DFT results

| crystal | space group | case | theory | remark | result |
|---|---|---|---|---|---|
| amorphous oxide of In and Ga in the atomic ratio 3:1 | - | In atom (bonded to 5 O; to 6 O without the defect; 2.52 Å from the defect) at an O vacancy holding one H (charge -1; as H on metal; the missing O was bonded to 3 In and 1 Ga; nearest metals In at 2.1 Å, Ga at 2.2 Å, In at 2.5 Å, In at 2.7 Å and In at 3.7 Å) | LAK on r2SCAN geometries | such values missed their lab check, which had only other elements; a learned potential made the glass; it may ionize in a larger cell; metals trap two of the electrons, and in HSE06 such forms are almost never as stable as charge +1 | indium-115 quadrupolar coupling C_Q -282 MHz |
| a-InGaZnO (In:Ga:Zn = 3:1:1) | - | O atom (neighbours In at 2.24 Å (which has 6 O), In at 2.28 Å (5 O), In at 2.32 Å (6 O), Zn at 2.32 Å (5 O), In at 2.38 Å (6 O)), defect-free quenched configuration #3, spectral broadening 1 eV, measured ZnO peak used as the energy calibration standard | LAK with a full core hole on r2SCAN geometries | such values missed their lab check; a learned potential made the glass | O K-edge onset energy (σ = 0.25 Mb) 531.20 eV; E_centroid (O K-edge XAS, 528–548 eV) 537.90 eV; O K-edge XAS peak position (1st of 2 peaks) 533.1 eV; absorption peak position E_peak at the O K edge (peak 2 of 2) 538.7 eV |
| trimethyl(pyrrolidino)silane adsorbed on dried amorphous SiO2, with strained, exposed Si and 1.4 free OH per nm² | - | coverage 0.69 per nm², intact | HSE06-D3//r2SCAN+rVV10 | the same calculation in r2SCAN+rVV10 missed its lab check; one small patch, and a learned potential made the glass; the surface is metastable, as it has a lower form | adsorption energy, defined as E(adsorbate/surface) − E(surface) − E(free adsorbate) -1.92 eV |
| layered hexagonal (held flat) Al0.67Sc0.33N with P on 8.33% of the anion sites | - | no applied stress, one SQS realization with cell contents Al32Sc16P4N44 | PBEsol | the same calculation in HSE06 missed its lab check | calculated bandgap energy (counting any defect levels) 0.84 eV |
| gas-phase reaction Al(C2H5)2(dmap) → AlH(C2H5)(dmap) + C2H4 | - | dmap: 1-dimethylamino-2-propoxide | rev-vdW-DF2//PBE0-D3(BJ) | the same calculation in ωB97M-V missed its lab check | ΔrH(298 K) 110.0 kJ/mol |
| bare β-Si3N4 (10-10) surface | - | Al atom (in CH3Al; bonded to C, and to 3 N of the surface) of reacted AlMe2Cl (split into CH3Al (on N), CH3 (on Si) and Cl (on Si)), coverage 0.76 × 10¹⁴ cm⁻² | r2SCAN on r2SCAN+rVV10 geometries | other products may be lower | net Bader charge of the aluminum atom in the ground state 2.34 e; Bader charge of Al with the core hole (hole charge included) 2.53 e; screening electrons gained by the adsorbate with the core hole (Bader count, which overstates charge transfer) 0.46 |
| Si(100)(2×1)-Cl, one Cl atop each dimer atom | - | etch step (*Ge)2SiCl2 → the surface without it + SiCl2(g) (SiCl2 leaving; once the site has reacted with 1 Cl2; Ge in place of two of the site's Si neighbours), 1.18 nm² surface cell | transition-state theory on RPBE//r2SCAN+rVV10 | r2SCAN+rVV10 missed its lab check on barriers; a lower path may exist; includes the strain of a crowded layer | base-10 logarithm of the rate constant over the barrier, in s⁻¹, at 25 °C 11.8 |
| missing O atom near the interface of amorphous SiO2 with amorphous InGaZnO4, atomistic model 2 | - | at a depth of 3.4 Å in amorphous InGaZnO4 from interface 2, with 1 Ga, 1 In and 1 Zn nearest neighbors | TASK | one site in one model; a metastable level in HSE06; the same calculation in HSE06 missed its lab check | defect level (+1/0) above EV of a-InGaZnO4 1.23 eV |
| gaseous Hf(CF3)(OMe)3 | - | name: trimethoxo(trifluoromethyl)hafnium | B2GP-PLYP-D3(BJ)//ωB97X-D3(BJ) | not checked against measurements; the ion is at best metastable; a dipole-bound anion wouldn't show in this basis | adiabatic electron affinity -0.08 eV |
| gas-phase dissociative ionization e⁻ + SiMe2F2 → SiMe2F⁺ + F + 2 e⁻ | - | - | B2GP-PLYP-D3(BJ)//ωB97X-D3(BJ) | not checked against measurements | thermochemical onset at 0 K 13.67 eV |
| polar orthorhombic (Pca21) ZrO2 with Ge on 12.5% of the cation sites, with the dopants clustered on neighbouring sites | - | stress-free, Zr28Ge4O64 cell, uniform polarization reversal through the tetragonal structure | r2SCAN | not checked against measurements | polarisation switching barrier 24.1 meV per formula unit; ΔE between final and initial polarization states, E_final − E_initial, with dopants kept on their original sites -0.1 meV per formula unit; Ps = ΔP/2 along the c axis 34.5 μC/cm² |
| gas-phase reaction YF2 → YF + F | - | - | r2SCAN-D4//PBE0-D3(BJ) | not checked against measurements | bond dissociation enthalpy at 298 K 637.4 kJ/mol |
| a-InGaZnO (In:Ga:Zn = 1:3:2) | - | O atom (bonded to 3 Ga and 1 Zn; 2.71 Å from the defect) at an O vacancy (charge +2; the missing O was bonded to 1 In, 1 Ga and 1 Zn; nearest metals Zn at 1.7 Å, Ga at 2.0 Å, In at 2.3 Å, Ga at 2.6 Å and Ga at 2.8 Å) | r2SCAN | not checked against measurements; a learned potential made the glass; without the cell's charged background, about 0.2 eV higher per unit of positive charge; with the core hole its sign may differ | initial-state oxygen 1s core-electron binding energy minus its mean value in the film without defects 1.40 eV; initial-state O 1s core-level binding energy shift relative to the same atom in the defect-free structure 0.56 eV |
| substitutional N_O defect at the (100) 180° domain wall of Pca2_1 ZrO2 | - | with the tetragonal pattern reversed and the polar layers in register, charge -1, defect at (0.25, 0.25, 0.25) of the non-polar parent's cell, 4-fold O site, one defect per 51 Å² of wall, wall moving with oxygen crossing the cation plane | LDA on r2SCAN+rVV10 geometries | not checked against measurements | activation energy for motion of an equal area of pristine domain wall 0.103 eV |
| silicon dangling bond back-bonded to three nitrogen atoms near the interface of Si3N4 on polar GaN faces | - | 5.1 Å into the amorphous Si3N4 from interface 2, the N face, (000-1), of GaN against Si3N4, total charge 0, reaction: Si• + HF → Si-F + H | RPBE | one path at one site in one model; the start was held apart, and is no minimum; the path dips below its start; not checked against measurements | EIS − E(DB⁰) − E(HF, gas) 0.26 eV |
| cubic LuPb3 | Pm-3m, cubic | after r2SCAN structural relaxation | LAK + Boltzmann transport with a constant mean free path | the same calculation in r2SCAN missed its lab check | initial slope dρ_H/dB of the ordinary Hall resistivity at 295 K (negative if electron-like) 2.33 ×10⁻¹⁰ m³/C |
| gaseous SiF3(OMe) | - | name: trifluoro(methoxy)silane | PBE0-D3(BJ)//ωB97X-D3(BJ) | not checked against measurements | IE_v 11.95 eV; adiabatic IP 11.01 eV |
| bare W(110) | - | reaction HfCp(NMe2)3 → C11H22HfN3* + H* (by C-H scission; HfCp(NMe2)3 = (cyclopentadienyl)tris(dimethylamido)hafnium) at a full inhibitor layer of thiophene (bound by thiophene → C4H4S*; 2.7 per nm²), less one molecule per cell,, 1.48 nm² cell, gas at 10 Pa | transition-state theory on rev-vdW-DF2//r2SCAN+rVV10 | not checked against measurements; assumes that the H is carried off; from a constrained structure, not a true saddle; its electronic state is in doubt; the true top may be higher; with estimated vibrations | log10 of the net turnover frequency in s⁻¹ at 150 °C, neglecting competing reactions 3.2; log10 of the net turnover frequency in s⁻¹ at 250 °C, neglecting competing reactions 1.3; log10 of the net turnover frequency in s⁻¹ at 350 °C, neglecting competing reactions 0.0 |
| HfO2 (monoclinic, P21/c) with an overall Sr cation-site occupancy of 6.25%, a compensating O-site vacancy fraction of 3.12% and dopants filling in sequence consecutive cation planes parallel to the polar phase's ac plane | - | variable-cell relaxation to zero stress, Hf30Sr2O62 supercell | r2SCAN+rVV10 | - | mean atomic charge of Sr from Bader analysis 1.60 e; mean atomic charge of Hf from Bader analysis 2.71 e; mean atomic charge of O from Bader analysis -1.36 e |
| charge-compensated Mg-doped HfO2, space group Pbcn (No. 60), 3.12% cation-site doping, 1.56% of O sites vacant | - | εxx = εyy = +3% referred to the polar phase's (111) plane, this phase's own lowest-energy orientation, one SQS realization, Hf31MgO63 | r2SCAN | not checked against measurements | smallest of the three pseudocubic lattice parameters 5.016 Å; intermediate pseudo-cubic cell parameter 5.220 Å; longest pseudocubic lattice constant 5.580 Å |
| HF-assisted B–F bond hydrolysis in aqueous [B(OH)F2-F]⁻ | - | 3 additional explicit water molecules, 1 M etchant, dissociative pathway | ωB97M-V/SMD//B3LYP-D4 | this method missed its lab check | G_rel of the reactant complex (RC) at 25 °C, with the infinitely separated reactants set to zero 20.0 kJ/mol; Gibbs energy of the first transition state relative to the separated reactants (B-F breaks and H transfer, 25 °C) 76.1 kJ/mol; Gibbs free energy of the intermediate (bond cleaved, nothing in its place) relative to the separated reactants at 25 °C 73.3 kJ/mol; G(product complex) − G(separated reactants) at 25 °C 39.0 kJ/mol |
| amorphous In-Ga-Zn oxide (In:Ga:Zn = 2:2:1) | - | O atom (bonded to 3 In and 1 Zn; to 3 In without the defect; 3.36 Å from the defect) at interstitial H (charge -1; as a hydroxyl; nearest metals Zn at 2.4 Å, Zn at 2.5 Å, In at 2.8 Å, In at 2.9 Å and In at 2.9 Å) | HSE06 on r2SCAN geometries | such values missed their lab check; a learned potential made the glass; metals trap two of the electrons, and in HSE06 such forms are almost never as stable as charge +1; includes a lasting rearrangement of the glass | electric quadrupole coupling constant C_Q of the O-17 nucleus 3.13 MHz |
| gas-phase dissociative electron attachment e⁻ + SiMe3(SMe) → SiMe3 + SMe⁻ | - | - | r2SCAN-D4//ωB97X-D3(BJ) | not checked against measurements | thermochemical onset at 0 K 1.95 eV |
| SiH2(NHtBu)2 adsorbed on bare cubic TaN(100), distorted | - | molecular adsorption, coverage 0.65 nm⁻² | vdW-DF2 | the thin slab distorts; the surface is metastable, as it has a lower form | shortest Si-N bond length between adsorbate and surface 1.76 Å |
| a-InGaZnO (In:Ga:Zn = 4:2:3) | - | O atom (bonded to 2 In and 2 Zn; 3.18 Å from the defect) at an O vacancy (charge +2; the missing O was bonded to 2 In, 1 Ga and 1 Zn; nearest metals Zn at 1.8 Å, Ga at 2.5 Å, In at 2.6 Å, In at 2.7 Å and Zn at 3.5 Å) | r2SCAN | not checked against measurements; a learned potential made the glass; the structure isn't a minimum in HSE06; without the cell's charged background, about 0.2 eV higher per unit of positive charge; with the core hole its sign may differ | initial-state oxygen 1s core-electron binding energy minus its mean value in the film without defects 0.06 eV; initial-state O 1s core-level binding energy shift relative to the same atom in the defect-free structure -0.05 eV |
| the gas-phase dissociation MoCl5(SMe2) → MoCl5 + Me2S | - | - | PBE0-D3(BJ)//ωB97X-D3(BJ) | not checked against measurements | bond dissociation energy D_0 0.91 eV |
| reaction C6H6* → CHCHCHCHCHCH* on Ni(111) | - | - | r2SCAN+rVV10//rev-vdW-DF2 | the same calculation in rev-vdW-DF2 missed its lab check | reaction barrier measured from the adsorbed reactant 1.09 eV; ETS − E(gas-phase reactant) -0.79 eV |
| H-passivated Si(001)-(2×1) with +1.5% biaxial in-plane strain | - | reaction Sn (second layer) + Si (top layer) → Sn (top layer) + Si (second layer) (direct exchange between the top two layers; the two bonded atoms swap places directly, with no adatom or vacancy to help), 2.44 nm² surface cell | r2SCAN+rVV10 | - | zero-point energy difference between transition state and initial state -0.09 eV; ZPE contribution to the reaction energy ΔE -0.03 eV |
| bare Ir(111) surface | - | S atom (in F3S; bonded to 3 F, and to Ir of the surface) of reacted SF6 (split into F3S (on Ir) and 3 × F (on Ir)), coverage 0.98 × 10¹⁴ cm⁻² | r2SCAN+rVV10 | other products may be lower | bonded S–F distance 1.55 Å; S(adsorbate)-Ir(surface) bond distance 2.05 Å; Δz above the uppermost heavy atom of the adsorbate-free surface 2.3 Å |
| a-InGaZnO (In:Ga:Zn = 10:1:1) | - | H atom (neighbours Zn at 1.82 Å (which has 5 O), In at 1.97 Å (5 O), In at 2.11 Å (6 O); nearest O at 2.44 and 2.49 Å) at interstitial H (charge -1; as H on metal; nearest metals Zn at 1.8 Å, In at 2.0 Å, In at 2.1 Å, Zn at 3.2 Å and In at 3.3 Å) | r2SCAN | such values missed their lab check, which had only other elements; a learned potential made the glass; usually not the lowest form at this charge | ²H quadrupolar coupling constant (C_Q) 0.040 MHz; asymmetry parameter of the nuclear quadrupole interaction 0.72 |
| one Mn atom on free-standing graphene with a divacancy whose 4 rim atoms are replaced by O | - | - | rev-vdW-DF2 on r2SCAN+rVV10 geometries | the same calculation in r2SCAN+rVV10 missed its lab check | E_ads at the most favorable site, referenced to the isolated atom, positive for binding 0.89 eV; penetration transition-state energy vs. free atom -0.19 eV; energy of the lowest-energy site referenced to the adatom on the pristine sheet -0.69 eV; transition-state energy for passing through the sheet, relative to an adatom on the pristine sheet 0.01 eV |
| Si0.5Ge0.5(100)(2×1) with two F per dimer (one on each atom) | - | etch step (*Ge)(*GeF)(*Si)SiF + HF(g) → (*GeF)(*Si)SiF2 + *GeH (HF breaking the Si-Ge back bond), Si site, nearest neighbors before the step: F 1.59 Å, Si 2.35 Å, Ge 2.39 Å, Ge 2.47 Å, bond broken: 2.39 Å, cell area: 1.22 nm² | r2SCAN+rVV10 | not checked against measurements; one random arrangement of the alloy | pre-reaction adsorption energy (negative = favorable) -0.57 eV; energy change on forming the product from the separated reactants -0.67 eV |